Simulation summary

1. clean hexagonal La$_2$O$_3$(0001), F atom (bonded to 3 La of the surface) of reacted HF (split into F (on La) and H (on O)), adsorbed at a surface density of 0.83 × 10¹⁴ per cm²: HSE06 ΔSCF on r2SCAN+rVV10 geometries (remark: not checked against measurements; other products may be lower; a little less sure, as it converged slowly) F 1s binding energy shift relative to F bonded to H in gas-phase HF -6.39 eV
2. amorphous ZrSiO4, one H2 molecule, at one cell's bottleneck, in a ring of 3 Zr, 3 Si and 6 O atoms, centred 1.27 Å from the nearest atom of the undisturbed glass, closest contact H to O 1.94 Å, at the transition state: r2SCAN+rVV10 (remark: a learned potential made the glass; bonds of the glass change) QTAIM charge of the molecule -0.03 e, guest molecule bond length 0.746 Å, max. glass-atom displacement 1.32 Å, strain energy stored in the glass 1.00 eV, residual E$_{strain}$ (gas removed) 0.43 eV